First-principles data

CaPtIn2 (Cmcm, No. 63) was studied in r2SCAN meta-GGA, where its mass density equals 8.51 g/cc, its energy above the convex hull of competing phases equals -52 meV/atom, its cohesive energy equals 3.96 eV/atom and its electronic density of states at the Fermi level N(E_F) equals 0.40 per eV per atom.
Within r2SCAN+rVV10, Ca4MgAl2Si3O14 (P1, No. 1) is found to have a mass density of 3.03 g/cc, an energy above the convex hull of competing phases of 46 meV/atom and a cohesive energy of 6.32 eV/atom. As measured, Ca4MgAl2Si3O14 (melilite, P-421m) has a density of 2.95 g/cm³.
AcPt2In (Pnma) was studied in r2SCAN meta-GGA, where its mass density equals 12.78 g/cc, its energy above the convex hull of competing phases equals -27 meV/atom, its cohesive energy equals 5.37 eV/atom and its electronic density of states at the Fermi level N(E_F) equals 0.57 per eV per atom.
Within r2SCAN meta-GGA, SrSe3 (P-42_1m, No. 113) is found to have a mass density of 5.12 g/cc, an energy above the convex hull of competing phases of 53 meV/atom and a cohesive energy of 3.48 eV/atom.
WO(SO4)2 (P2_1/c, No. 14) was studied in r2SCAN meta-GGA, where its mass density equals 3.73 g/cc, its energy above the convex hull of competing phases equals -47 meV/atom and its cohesive energy equals 4.85 eV/atom.
PbAc4Te3 (I4/mmm, No. 139) was studied in r2SCAN+rVV10, where its mass density equals 8.16 g/cc, its energy above the convex hull of competing phases equals -8 meV/atom, its cohesive energy equals 4.84 eV/atom and its electronic density of states at the Fermi level N(E_F) equals 0.40 per eV per atom.
Bi3AsSe3 (P2_1/m, No. 11) was studied in r2SCAN meta-GGA, where its mass density equals 7.21 g/cc, its energy above the convex hull of competing phases equals 49 meV/atom and its cohesive energy equals 2.73 eV/atom.
VNiAs (Pnma, No. 62) was studied in r2SCAN meta-GGA, where its mass density equals 7.72 g/cc, its energy above the convex hull of competing phases equals -23 meV/atom, its cohesive energy equals 4.55 eV/atom and its electronic density of states at the Fermi level N(E_F) equals 0.41 per eV per atom.
La2Ir2Sn (C2/c, No. 15) was studied in r2SCAN+rVV10, where its mass density equals 11.08 g/cc, its energy above the convex hull of competing phases equals -6 meV/atom, its cohesive energy equals 6.28 eV/atom and its electronic density of states at the Fermi level N(E_F) equals 0.56 per eV per atom.
Sr4CaO5 (R-3m, No. 166) was studied in r2SCAN meta-GGA, where its mass density equals 4.74 g/cc, its energy above the convex hull of competing phases equals 18 meV/atom and its cohesive energy equals 5.35 eV/atom.
Sr2Pt7Al12 (P-6, No. 174) was studied in r2SCAN meta-GGA, where its mass density equals 8.53 g/cc, its energy above the convex hull of competing phases equals 14 meV/atom, its cohesive energy equals 5.12 eV/atom and its electronic density of states at the Fermi level N(E_F) equals 0.34 per eV per atom.
Within r2SCAN meta-GGA, Ti3SnC (Cmcm, No. 63) is found to have a mass density of 5.91 g/cc, an energy above the convex hull of competing phases of -28 meV/atom, a cohesive energy of 5.69 eV/atom and an electronic density of states at the Fermi level N(E_F) of 0.54 per eV per atom.